Calculated properties

[DFT-r2SCAN] tetragonal calcium silver aluminum silicide (Ca2AgAl4Si3) (P-4m2, tetragonal): mean Bader basin volume (Ca) = 14.6 Å³, mean Bader basin volume (Ag) = 27.4 Å³, mean Bader basin volume (Al) = 10.5 Å³, mean Bader basin volume (Si) = 32.8 Å³
[DFT-r2SCAN] tetragonal scandium palladium telluride (ScPd14Te) (P4/mmm, tetragonal): volume = 15.5 Å³ per atom
[r2SCAN+U+rVV10] monoclinic iron zirconium chloride (FeZrCl6) (C2/c, monoclinic): magnetic moment = 0.00 μB per atom
[DFT-r2SCAN] tetragonal TiZnGa2 intermetallic (P4/mmm, tetragonal): permittivity at 633 nm (ε1) = 13, permittivity at 633 nm (ε2) = 22
[DFT-r2SCAN] cubic SrMg3Rh intermetallic (Pm-3m, cubic): permittivity at 633 nm (ε1) = 3.8, permittivity at 633 nm (ε2) = 12
[DFT-r2SCAN] orthorhombic Na2PdPtIn4 intermetallic (Amm2, orthorhombic): formation energy = -0.47 eV per atom
[DFT-r2SCAN] rhombohedral BaLaMg17 intermetallic (R3m, rhombohedral): states at the Fermi level = 0.48 per eV per atom
[DFT-r2SCAN] tetragonal thorium copper gallium silicide (Th2Cu4GaSi3) (P-4m2, tetragonal): unscreened plasma energy of free electrons = 3.63 eV, least unscreened plasma energy over polarisations = 2.68 eV, lowest plasmon = 15.52 eV, sunlight absorbed by an opaque piece = 44 %, daylight through a 10 nm film = 20 %, width of hyperbolic range = 0.00 eV